Calculated properties

## Hf2TiSe3Te3 (No. 156)
r2SCAN+D3(BJ)+SOC results
DOS within ~0.2 eV of EF: 0.234 states/eV per atom

## AlSn3Cu2 (No. 42), -3.6% uniaxial strain along [010]
PBEsol+D3 results
DOS within ~0.2 eV of EF: 0.366 states/eV per atom

## Cs2CuPbF6 (No. 225)
AM05+U+SOC results
DOS within ~0.2 eV of EF: 0.338 states/eV per atom
max. atomic spin moment ms: 0.665 Bohr magnetons
maximum absolute local orbital moment: 0.104 Bohr magnetons

## RuAgZn2 (No. 123), on the lattice of RuCuZn2
vdW-DF3-opt1 results
DOS within ~0.2 eV of EF: 0.354 states/eV per atom

## DyIrSi3 (No. 107), -1% uniaxial strain along [100]
PBEsol results
DOS within ~0.2 eV of EF: 1.603 states/eV per atom
spin polarization near the Fermi level: -84.89 %
max. atomic spin moment ms: 4.661 Bohr magnetons
elastic strain energy: 0.817 meV/atom
applied uniaxial stress (σ > 0 for tension): -1.613 GPa
measured: unstrained DyIrSi3 (I4mm): ordered moment = 8.7 μB (for Dy, average moment, incommensurate modulated structure, 161Dy Mossbauer)

## V2MoCr (No. 225)
HSE06 results
DOS within ~0.2 eV of EF: 0.623 states/eV per atom
average electron speed at the Fermi level: 6.804 10⁵ m/s

## Ir3Si2Al (No. 123)
PBEsol results
DOS within ~0.2 eV of EF: 0.255 states/eV per atom
Voigt–Reuss–Hill shear modulus: 91.49 GPa
E_VRH: 245.4 GPa
elastic stiffness coefficient c11: 503.6 GPa
elastic stiffness coefficient c12: 78.61 GPa
elastic stiffness coefficient c13: 188.3 GPa

## Rh2AuGe (No. 123), on the lattice of Rh2CuGe
PBEsol results
DOS within ~0.2 eV of EF: 0.497 states/eV per atom
average electron speed at the Fermi level: 4.113 10⁵ m/s

## PdGe (No. 198), at 5 GPa
vdW-DF3-opt2 results
DOS within ~0.2 eV of EF: 0.302 states/eV per atom

## PtNi4 (No. 87), -4.5% uniaxial strain along [110], other dimensions held
PBEsol results
DOS within ~0.2 eV of EF: 1.419 states/eV per atom
spin polarization near the Fermi level: -69.24 %
max. atomic spin moment ms: 0.657 Bohr magnetons
elastic strain energy: 30.10 meV/atom
applied uniaxial stress (σ > 0 for tension): -20.21 GPa

## Mg4CuAg (No. 123)
PBEsol results
DOS within ~0.2 eV of EF: 0.279 states/eV per atom
orientationally averaged unscreened plasma frequency: 7.333 eV
basal-plane Drude plasma energy ħω_p: 7.414 eV
ħω_p,c: 7.168 eV
directionally averaged resistivity–mean free path product: 11.14 10⁻¹⁶ Ω m²
bulk resistivity × MFP, basal plane: 10.72 10⁻¹⁶ Ω m²

## ordered Ta0.25Nb0.75 (No. 10)
MS-PBEl results
DOS within ~0.2 eV of EF: 1.476 states/eV per atom
average electron speed at the Fermi level: 4.121 10⁵ m/s

## YSi2Ge2 (P-3m1)
HSE06 results
DOS within ~0.2 eV of EF: 0.408 states/eV per atom

## ZrIrPtNi (No. 47)
r2SCAN results
remark: doubtful: the cells may be in different spin or electronic states, so their differences needn't come from the stated change
DOS within ~0.2 eV of EF: 0.451 states/eV per atom
average electron speed at the Fermi level: 3.954 10⁵ m/s

## Sr2CdAu (No. 38), on the lattice of Sr2MgAu
LDA+SOC results
DOS within ~0.2 eV of EF: 0.636 states/eV per atom
average electron speed at the Fermi level: 4.186 10⁵ m/s

## YScSi2 (No. 38), on the lattice of YScGe2
r2SCAN results
DOS within ~0.2 eV of EF: 0.538 states/eV per atom
average electron speed at the Fermi level: 4.251 10⁵ m/s

## delta-AuSn (P63/mmc), +0.5% uniaxial strain along [0001]
rev-vdW-DF2 results
DOS within ~0.2 eV of EF: 0.341 states/eV per atom
average electron speed at the Fermi level: 11.44 10⁵ m/s
elastic strain energy: 0.254 meV/atom
applied uniaxial stress (σ > 0 for tension): 0.543 GPa

## Ca2RuRhGe2 (No. 115), on the lattice of Sr2RuRhGe2
PBEsol+SOC results
DOS within ~0.2 eV of EF: 0.609 states/eV per atom

## CdIrZn2 (No. 119)
HSE06 results
DOS within ~0.2 eV of EF: 0.268 states/eV per atom
average electron speed at the Fermi level: 7.950 10⁵ m/s

## ordered Ba2Sb0.5As0.5 (No. 123), on the lattice of Sr4SbAs
AM05 results
DOS within ~0.2 eV of EF: 0.795 states/eV per atom

## Sc2B3C (No. 44)
PBEsol results
DOS within ~0.2 eV of EF: 0.219 states/eV per atom
Voigt–Reuss–Hill shear modulus: 223.3 GPa
E_VRH: 500.5 GPa
Poisson's ratio (Hill): 0.121
polycrystalline longitudinal sound velocity: 11.34 km/s
transverse sound velocity vt of the polycrystalline aggregate: 7.450 km/s

## Y2Sc6N (No. 225)
LDA results
DOS within ~0.2 eV of EF: 1.632 states/eV per atom

## Zn3SnS4 (No. 123)
r2SCAN results
DOS within ~0.2 eV of EF: 0.136 states/eV per atom

## Cu2Ag2Zn (No. 139), on the lattice of Pd2Ag2Zn
r2SCAN results
DOS within ~0.2 eV of EF: 0.290 states/eV per atom

## ZrTiTe4 (C2/m)
HSE06+D3(BJ) results
DOS within ~0.2 eV of EF: 0.225 states/eV per atom

## MnCo3Ga4 (No. 123)
rVV10 results
DOS within ~0.2 eV of EF: 0.445 states/eV per atom
spin polarization near the Fermi level: -0.14 %
max. atomic spin moment ms: 2.413 Bohr magnetons

## VMo2W3 (No. 123), on the lattice of VNb2W3
HSE06 results
DOS within ~0.2 eV of EF: 0.378 states/eV per atom

## HgCuSe2 (No. 156)
PBEsol results
DOS within ~0.2 eV of EF: 0.568 states/eV per atom
Voigt–Reuss–Hill shear modulus: 13.26 GPa
E_VRH: 37.10 GPa
elastic stiffness coefficient c11: 73.27 GPa
elastic stiffness coefficient c12: 51.02 GPa
elastic stiffness coefficient c13: 49.78 GPa

## BaCu3B2 (No. 191)
HSE06 results
DOS within ~0.2 eV of EF: 0.274 states/eV per atom

## beta-Sn (I41/amd), +0.5% uniaxial strain along [001]
r2SCAN-L results
DOS within ~0.2 eV of EF: 0.485 states/eV per atom
average electron speed at the Fermi level: 12.13 10⁵ m/s
elastic strain energy: 0.112 meV/atom
applied uniaxial stress (σ > 0 for tension): 0.248 GPa

## SrZn2P (I-4m2)
optB88-vdW results
DOS within ~0.2 eV of EF: 0.353 states/eV per atom
average electron speed at the Fermi level: 5.599 10⁵ m/s

## antifluorite Be2Si
HSE06 results
DOS within ~0.2 eV of EF: 0.094 states/eV per atom